r2SCAN predicts that the barium manganese scandium sulfide BaMnSc2S5 [Pmc2_1] has a ρ_calc of 3.61 g/cm^3, an energy above the lowest-energy combination of other phases of 12 meV per atom and a cohesive energy (E_coh) of 5.16 eV per atom.
r2SCAN+rVV10 gives the magnesium tungsten selenide Mg2WSe4 [Cm] a ρ_calc of 6.00 g/cm^3, an energy above the lowest-energy combination of other phases of 60 meV per atom and a cohesive energy (E_coh) of 4.31 eV per atom.
r2SCANh predicts that Mn6CdLi7S7Br7 [P3] has a ρ_calc of 3.21 g/cm^3.
r2SCAN gives the titanium technetium oxide Ti2TcO6 [Imm2] a ρ_calc of 4.56 g/cm^3, an energy above the lowest-energy combination of other phases of 61 meV per atom and a cohesive energy (E_coh) of 6.34 eV per atom.
r2SCAN predicts that FeSbAs [Pmn2_1] has a ρ_calc of 7.57 g/cm^3, an energy above the lowest-energy combination of other phases of 64 meV per atom and a total density of states (TDOS) at EF of 0.25 per eV per atom.
r2SCAN+rVV10 gives the copper molybdenum sulfide CuMoS2 [P2_1/c] a ρ_calc of 5.70 g/cm^3, an energy above the lowest-energy combination of other phases of 74 meV per atom, a cohesive energy (E_coh) of 4.74 eV per atom and a total density of states (TDOS) at EF of 0.15 per eV per atom.
r2SCAN gives Y5N4 [P-3m1] (no spin) a ρ_calc of 5.57 g/cm^3, a cohesive energy (E_coh) of 6.15 eV per atom and a total density of states (TDOS) at EF of 0.209 per eV per atom.
r2SCAN predicts that Rh2Fe4Y3Ge2Si4 [I4/mmm] has a ρ_calc of 6.48 g/cm^3, an energy above the lowest-energy combination of other phases of 17 meV per atom, a cohesive energy (E_coh) of 5.29 eV per atom and a total density of states (TDOS) at EF of 0.38 per eV per atom.
r2SCAN+rVV10 predicts that SnGaSbSe5 [P6_3mc] has a ρ_calc of 5.63 g/cm^3, an energy above the lowest-energy combination of other phases of 101 meV per atom, a cohesive energy (E_coh) of 3.22 eV per atom and a total density of states (TDOS) at EF of 0.49 per eV per atom.
HSE06 predicts that the cesium iron oxide CsFeO2 [P2_13] has a ρ_calc of 4.85 g/cm^3.
r2SCAN predicts that the zinc gallium nitride Zn3GaN3 [P2_1/c] has a ρ_calc of 6.31 g/cm^3, an energy above the lowest-energy combination of other phases of 35 meV per atom and a cohesive energy (E_coh) of 3.26 eV per atom.
r2SCAN predicts that the Pa-Ni-Ag compound PaNiAg4 [P4/nmm] has a ρ_calc of 11.34 g/cm^3, an energy above the lowest-energy combination of other phases of 83 meV per atom, a cohesive energy (E_coh) of 3.78 eV per atom and a total density of states (TDOS) at EF of 0.56 per eV per atom.